We ran r2SCAN meta-GGA on monoclinic Sr2Al2GeO7 [#4] and found that its m*_DOS (electrons) is 0.45 mₑ, its electron effective density of states (Nc) at 300 K is 7.5e+18 cm^-3, its energy separation to the next conduction band is 1.97 eV, its mh* is 7.1 mₑ, its hole density-of-states effective mass is 7.6 mₑ and its effective density of states for holes at T = 300 K is 5.3e+20 cm^-3.
When cubic MnTe (manganese monotelluride) [#216] is calculated with r2SCAN+rVV10, the mean Bader charge on manganese atoms is 0.97 e and the mean Bader charge on tellurium atoms is -0.97 e.
We ran r2SCAN meta-GGA on tetragonal YZr4Ir5 [#123] and found that its unscreened Drude plasma energy is 5.09 eV, its smallest eigenvalue of the unscreened plasma frequency tensor is 2.35 eV, its lowest plasmon excitation energy is 11.63 eV, its Q_LSP (−ε′/ε″) at 633 nm is 0.16, its solar absorptance of an opaque sample is 40 % and its VLT (10 nm film) is 39 %.
We ran r2SCAN meta-GGA on ZrCrNi4 [F-43m] and found that its mean Bader charge on zirconium atoms is 1.59 e, its mean Bader charge on chromium atoms is 0.58 e and its mean Bader charge on nickel atoms is -0.54 e.
When SrB2S4 [Cc] is calculated with r2SCAN meta-GGA, the bandgap pressure coefficient αP is -42.9 meV/GPa, the calculated change in band gap per unit volumetric strain is 1.48 eV, the calculated aV (lowest direct gap) is 1.93 eV and the bulk modulus (K) is 34.5 GPa.
We ran r2SCAN+rVV10 on YInTe2 [R3m] and found that its mean Bader charge on yttrium atoms is 1.84 e, its mean Bader charge on indium atoms is 0.56 e and its mean Bader charge on tellurium atoms is -1.20 e.
We ran r2SCAN meta-GGA on cubic Sm3Cu3Sb4 [#220] and found that its nearest-neighbour Cu–Sb distance is 2.68 Å and its nearest-neighbour Sm–Cu distance is 2.96 Å.
We ran r2SCAN meta-GGA on hexagonal YZr2Al6 [#191] and found that its λ at the reflectance dip is 480 nm and its reflectivity at the dip wavelength is 46 %.
When triclinic C28H10F10 [#2] is calculated with r2SCAN+rVV10, the me* at 6° from c is 4.3 mₑ, the effective electron mass along a direction 14° from [010] is 6.8 mₑ and the mn* at 9° to the bc-plane normal is 9.3 mₑ.
We ran r2SCAN+rVV10 on orthorhombic Cs2S3 (dicesium trisulfide) [#36] and found that its bulk elastic modulus is 16 GPa.
When trigonal Fr3NaCd2F9 [#164] is calculated with r2SCAN meta-GGA, the n(Cd 4d) per atom summed over filled states is 9.8, the Cd 4d-band center vs. EF (occupied states) is -5.47 eV, the n(F 2p) per atom summed over filled states is 5.7 and the F 2p-band center vs. EF (occupied states) is -1.38 eV.
We ran r2SCAN+rVV10 on triclinic C26H32N10NiS2 [#2] and found that its n(Ni 3d) per atom summed over filled states is 8.3, its nickel 3d band centre (filled states only, valence band top at zero) is -1.50 eV, its n(C 2p) per atom summed over filled states is 2.8, its carbon 2p band centre (filled states only, valence band top at zero) is -5.40 eV, its n(N 2p) per atom summed over filled states is 3.4 and its nitrogen 2p band centre (filled states only, valence band top at zero) is -5.03 eV.
When orthorhombic Sr3SnBr8 [#21] is calculated with r2SCAN+rVV10, the Bader volume averaged over Sr sites is 19.5 Å³, the Bader volume averaged over Sn sites is 23.7 Å³ and the Bader volume averaged over Br sites is 44.9 Å³.
We ran r2SCAN+rVV10 on orthorhombic KTl2CaCl5 [#36] and found that its magnitude of the Ca quadrupole coupling constant is 1.17 MHz and its highest Ca NQR frequency is 0.246 MHz.
We ran r2SCAN+rVV10 on Cs2MoSe4 [Pnma] and found that its mean Bader charge on cesium atoms is 0.81 e, its mean Bader charge on molybdenum atoms is 1.32 e and its mean Bader charge on selenium atoms is -0.73 e.
When rhombohedral Ni2CuSi4 [#166] is calculated with r2SCAN meta-GGA, the nickel electric field gradient (Vzz) is 0.83 ×10²¹ V/m², the ηQ(Ni) is 0.00, the magnitude of the Ni quadrupole coupling constant is 3.24 MHz, the highest Ni NQR frequency is 1.62 MHz, the copper electric field gradient (Vzz) is -6.29 ×10²¹ V/m² and the ηQ(Cu) is 0.00.
When hexagonal DyZnIn [#194] is calculated with r2SCAN meta-GGA, the interband ε2 at 0.5 eV is 91, the interband ε2 at 0.75 eV is 24, the interband ε2 at 1 eV is 15, the interband ε2 at 1.25 eV is 22, the interband ε2 at 1.5 eV is 24 and the interband ε2 at 2 eV is 11.
We ran r2SCAN shifted to the HSE06 gap on orthorhombic RhPO4 (rhodium orthophosphate) [#74] and found that its refractive index at 589 nm for light polarized along a is 2.06, its refractive index along the b axis at 589 nm is 2.11 and its n (E ∥ c, λ = 589 nm) is 2.09.
We ran r2SCAN meta-GGA on tetragonal Y4ScMg [#123] and found that its Sc local moment is -0.74 Bohr magnetons.
We ran r2SCAN meta-GGA on Sc3GeN [Cmcm] and found that its bulk elastic modulus is 115 GPa.
When monoclinic La6Ir3Pt [#11] is calculated with r2SCAN meta-GGA, the mean atomic volume is 29 Å³/atom.
We ran r2SCAN meta-GGA on CaLaMg2Ge2 [P-3m1] and found that its Bader volume averaged over Ca sites is 14.5 Å³, its Bader volume averaged over La sites is 26.1 Å³, its Bader volume averaged over Mg sites is 8.4 Å³ and its Bader volume averaged over Ge sites is 42.6 Å³.
When tetragonal Sc4Pb2N [#139] is calculated with r2SCAN meta-GGA, the formation energy is -1.1 eV/atom.
When orthorhombic Li2RuTeO6 [#34] is calculated with r2SCAN shifted to the HSE06 gap, the long-wavelength refractive index is 2.45, the ε∞ is 6.01, the n(589 nm) is 2.51, the zero-frequency electronic birefringence Δn(0) is 0.722, the birefringence at 589 nm is 0.921 and the photon energy hν at the 1 per micron onset of direct absorption is 1.77 eV.